{"formula": "TiCrAs", "sg": "P-62m, #189", "xc": "MS-B86bl", "calculated band gap [eV]": 0.00}
{"formula": "Mo12Al3Ir", "sg": "Fm-3, #202", "case": "in the Mo12Co3Ir lattice", "xc": "r²SCAN", "calculated band gap [eV]": 0.00}
{"formula": "Hg2Ge2SeS", "sg": "Fmm2, #42", "xc": "HSE06", "calculated band gap [eV]": 0.00}
{"formula": "Cu4Co3IrTe8", "sg": "R-3m, #166", "xc": "HSE06", "remark": "doubtful", "calculated band gap [eV]": 0.30}
{"formula": "Cd6S2SeTe3", "sg": "Cm", "xc": "HSEsol", "calculated band gap [eV]": 1.12}
{"formula": "MoCl6", "sg": "P-31m, #162", "xc": "DD-r²SCANH", "calculated band gap [eV]": 1.98}
{"formula": "Fe6IrAl", "sg": "R-3m, #166", "xc": "r²SCAN", "calculated band gap [eV]": 0.00}
{"formula": "C6HF2N3O6", "sg": "C2", "xc": "PBE0", "calculated band gap [eV]": 5.00}
{"formula": "SrLaRu2Ge2", "sg": "P4mm", "case": "+4.5% shear strain between [100] and [001]", "xc": "HSE06", "calculated band gap [eV]": 0.00}
{"formula": "PbCdSe2", "sg": "C2/m, #12", "case": "in the PbHgSe2 lattice", "xc": "HSE06", "calculated band gap [eV]": 0.67}
{"formula": "C16H4Cl4N4", "sg": "P-1, #2", "case": "(001) plane strained biaxially by -0.5%", "xc": "PBE0", "calculated band gap [eV]": 2.95}
{"formula": "Co2FeNi3", "sg": "P4/mmm", "xc": "WC", "calculated band gap [eV]": 0.00}
{"formula": "HfSSe", "sg": "P63mc, #186", "case": "under uniaxial strain of +1.5% in the [1-100] direction", "xc": "rSCAN", "calculated band gap [eV]": 1.10}
{"formula": "CdSr2IrO5", "sg": "Immm, #71", "xc": "r²SCAN", "calculated band gap [eV]": 0.00}
{"formula": "FeB-type titanium monosilicide", "sg": "Pnma, #62", "case": "sheared by +1.5% between the [010] and [001] axes", "xc": "rev-vdW-DF2", "calculated band gap [eV]": 0.00, "expt.": "unstrained TiSi (Pnma): band gap = 0 eV (metallic, no gap)"}
{"formula": "Y2Ag2HfZrS8", "sg": "C2/m, #12", "xc": "HSE06", "calculated band gap [eV]": 1.59}
{"formula": "LaMnSbO6", "sg": "P312, #149", "case": "(0001) plane strained biaxially by +1%", "xc": "mBEEF", "calculated band gap [eV]": 2.51}
{"formula": "hafnium(IV) silicate", "sg": "F-43m, #216", "case": "under uniaxial strain of +2.4% in the [110] direction", "xc": "GW (G₀W₀@PBE)", "calculated band gap [eV]": 7.01, "expt.": "unstrained HfSiO4 (amorphous): band gap = 6.0 eV"}
{"formula": "sodium hexafluorostannate(IV)", "sg": "P-31m, #162", "xc": "HSE06", "calculated band gap [eV]": 7.65}
{"formula": "BaSnCuSe3", "sg": "P21/m, #11", "xc": "HSE06", "calculated band gap [eV]": 0.00}
{"formula": "UBi2O6", "sg": "P-3m1, #164", "xc": "HSE06", "calculated band gap [eV]": 2.68}
{"formula": "Sn3AsO4F3", "sg": "P1, #1", "case": "in the Ge3AsO4F3 lattice", "xc": "HSE06", "calculated band gap [eV]": 4.15}
{"formula": "TiWPt2Si2", "sg": "P21/m, #11", "xc": "PBEsol", "calculated band gap [eV]": 0.00}
{"formula": "Pb2Hg5SeTe6", "sg": "R3m, #160", "xc": "BEEF-vdW", "calculated band gap [eV]": 0.00}